Computed values

Crystal & Case & Method & Remark & Result \\
\hline
hydroxylated α-Al2O3(0001), with 15.3 bridging OH per nm² & surface O atom (bonded to H and 2 Al, and to W of the adsorbate; donating 2 H bonds to O; 0.2 Å above the adsorbate-free surface's top heavy atom) beside the adsorbed product of the step W(CO)6 → W(CO)5* + CO, coverage 0.73 per nm² & r²SCAN+rVV10 & the product may have lower forms & bond length O-H 0.98 Å; shortest bond length O-Al 1.88 Å; longest bond length O-Al 2.11 Å; bond length O-W (to the adsorbate) 2.36 Å; shortest hydrogen-bond length from H to its acceptor (donated to O) 2.05 Å \\
non-crystalline InGaZnO4 carrying 6.9 OH per nm² of surface & surface O atom (bonded to H, Ga and In, and to Ga of the adsorbate; donating an H bond to O; 2.0 Å below the adsorbate-free surface's top heavy atom) beside the adsorbed product of the step O-H* + O-GaMe2* → (O)2GaMe* + CH4 (earlier: GaMe3 binds at O-H and loses Me as CH4), adsorbate coverage of 0.86 per nm² & r²SCAN+rVV10 & one small patch, and a learned potential made the glass; the surface is metastable, as it has a lower form; the product may have lower forms & bond length O-H 0.99 Å; bond length O-Ga 2.28 Å; bond length O-In 2.31 Å; bond length O-Ga (to the adsorbate) 1.95 Å; hydrogen-bond length from H to its acceptor (donated to O) 1.72 Å \\
fluorinated anatase TiO2(101), with 5.2 terminal F and 5.2 bridging F per nm² & O atom (bonded to H and C, and to Ti of the surface; donating an H bond to F) of intact adsorbed EtOH, adsorbate coverage of 0.86 per nm² & r²SCAN+rVV10 & - & bond length O-H 0.98 Å; bond length O-C 1.46 Å; bond length O-Ti (to the surface) 2.16 Å; hydrogen-bond length from H to its acceptor (donated to F) 1.77 Å; height above the adsorbate-free surface's top heavy atom 0.1 Å \\
pristine Rh(111) & O atom (bonded to H and C, and to Rh of the surface) of intact adsorbed tBuOH, adsorbate coverage of 1.01 per nm² & r²SCAN+rVV10 & - & bond length O-H 0.97 Å; bond length O-C 1.47 Å; bond length O-Rh (to the surface) 2.21 Å; height above the adsorbate-free surface's top heavy atom 2.3 Å \\